First-principles data

Task: estimate the r2SCAN meta-GGA result for scandium sesquioxide (R$\bar{3}$c, rhombohedral).
Answer: static dielectric constant κ 19.0
Experiment gives Sc2O3 (bixbyite, Ia-3) a static permittivity of 14.

Task: estimate the r2SCAN meta-GGA result for Zn$_3$Pd$_2$Ba (P6/mmm, hexagonal).
Answer: D$_{calc}$ 7.73 g/cm3, energy relative to competing phases 44 meV per atom, atomization energy per atom 2.93 eV per atom and N(E$_F$) 0.50 per eV per atom

Task: estimate the r2SCAN meta-GGA result for the (3$\bar{2}$$\bar{1}$2) surface of AlZr$_6$N (R$\bar{3}$, rhombohedral).
Answer: surface formation energy 1.62 J m-2

Q: What does r2SCAN meta-GGA give for the (001) surface of SnIn$_2$Y (P4/mmm, tetragonal)?
A: The surface formation energy is 0.71 J m-2.

Q: What does DFT-LDA give for the (013) surface of magnesium thioindate (Imma, orthorhombic)?
A: The surface formation energy is 0.67 J m-2.

Task: estimate the derived from HSE06, and from the study of doping limits (r2SCAN, against HSE06's band edges) result for Zn$_2$MgTe$_3$ (Cc, monoclinic).
Answer: doping-limit window width 2.37 eV

Task: estimate the r2SCAN meta-GGA result for MoSrBa$_2$O$_6$ (C2/m, monoclinic).
Answer: enthalpy of formation -2.87 eV per atom

Q: What does r2SCAN meta-GGA give for the (112) surface of MoFe2B4 (Immm) (remark: on (112), next to B and Fe, at a higher saddle than the lowest, with the bond at 1.26 Å)?
A: The energy of the N$_2$ dissociation transition state with the r2SCAN functional is 1.535 eV.

Task: estimate the r2SCAN+rVV10 result for C$_6$H$_8$N$_4$S (C2/c, monoclinic).
Answer: D$_{calc}$ 1.57 g/cm3, energy relative to competing phases 194 meV per atom and atomization energy per atom 4.62 eV per atom

Q: What does r2SCAN meta-GGA give for a neutral O vacancy defect in Ti$_2$CdMgO$_6$ (R3, rhombohedral) (O-rich limit)?
A: The formation energy is 4.93 eV.

Q: What does r2SCAN meta-GGA give for the (010) surface of NbSi (Cmcm, orthorhombic)?
A: The surface formation energy is 1.74 J m-2.

Task: estimate the RPBE result for Y$_7$LaO$_{12}$ (C2/c, monoclinic) (slab: large).
Answer: ΔE_OH* (RPBE) 0.67 eV